compound	symmetry	system	functional	remark	result
gaseous VO(OMe)2	-	name: dimethoxooxovanadium	ωB97M-V//ωB97X-D3(BJ)	-	V 3d share of the extra electron's orbital in the relaxed anion 82 %; O 2p share of the extra electron's orbital in the relaxed anion 15 %; root-mean-square radius of the extra electron's orbital in the relaxed anion 1.2 Å
the gas-phase reaction [PbI2]2 → 2 PbI2	-	-	a collision-limit estimate on ωB97M(2)//PBE0-D3(BJ)	not checked against measurements	log10 of an upper bound on the high-pressure rate constant in s⁻¹ (200 °C) 6.2; log10 of an upper bound on the high-pressure rate constant in s⁻¹ (300 °C) 8.5; log10 of an upper bound on the high-pressure rate constant in s⁻¹ (400 °C) 10.2
hydroxylated α-Al2O3(0001), with 15.3 bridging OH per nm²	-	Cl atom (bonded to B; accepting 2 H bonds from O; one of 3 alike) of intact adsorbed BCl3, coverage 0.73 per nm²	r2SCAN ΔSCF on r2SCAN+rVV10 geometries	its lab check passed, but had no case like this; a bond of the surface opens	core-level Cl 2p3/2 binding energy (from the vacuum level of the adsorbate-free surface, calibrated to one measured line) 203.53 eV
gas-phase ligand exchange Pt(CH3)2(cod) + AlH3 → PtH(CH3)(cod) + AlH2(CH3)	-	cod: 1,5-cyclooctadiene	ωB97M-V//ωB97X-D3(BJ)	-	Eckart tunneling factor at the highest transition state (100 °C) 1; Eckart tunneling factor at the highest transition state (200 °C) 1; Eckart tunneling factor at the highest transition state (300 °C) 1; Eckart tunneling factor at the highest transition state (400 °C) 1
dipolar dissociation (DD) channel e⁻ + Ge(SH)2 → [SH]⁻ + [Ge(SH)]⁺ + e⁻ (gas phase)	-	-	ωB97M-V//ωB97X-D3(BJ)	not checked against measurements	thermochemical threshold energy at 0 K 8.24 eV
isolated neutral B–Zn atom pair	-	lowest state found, referenced to the free atoms	scalar-relativistic LDA	not checked against measurements	interaction energy (0.1 Å apart) 10542.0 eV; interaction energy (0.125 Å apart) 7323.8 eV; interaction energy (0.15 Å apart) 5309.3 eV; interaction energy (0.2 Å apart) 3015.3 eV; interaction energy (0.25 Å apart) 1854.0 eV; interaction energy (0.3 Å apart) 1220.2 eV
reaction Mo(EtCp)2* + O* → Mo(cyclo[C(CHCH3)CHCHCHCH])(EtCp)* + OH* on Mo(110)	-	-	harmonic transition-state theory on optB88-vdW//rev-vdW-DF2	the same calculation in rev-vdW-DF2 missed its lab check on barriers; the barrier may be too low, as DFT didn't follow the whole path	log10 of the forward rate constant in s⁻¹ (200 °C, per site at unit coverages) -8.5; log10 of the forward rate constant in s⁻¹ (300 °C, per site at unit coverages) -4.9; log10 of the forward rate constant in s⁻¹ (400 °C, per site at unit coverages) -2.4; log10 of the backward rate constant in s⁻¹ (300 °C, per site at unit coverages) 0.7
cubic SrTiO3	Pm-3m	interstitial P, with the pure elements as reservoirs	rev-vdW-DF2 with HSE06 band edges	a lower state may be missing; an unsure finite-size correction; not checked against measurements	formation energy with Fermi level in mid gap -0.18 eV; most stable charge with Fermi level in mid gap 5 e